formula; symmetry; case; method; electronic DOS in a window of about ±0.2 eV centered on the Fermi energy [states/eV per atom]
AuGa; P6_3/mmc; (11-20)-oriented surface, 9.6 Å thin film; SCAN+rVV10; 0.386
AsCaPt; P-6m2; -; LDA; 0.524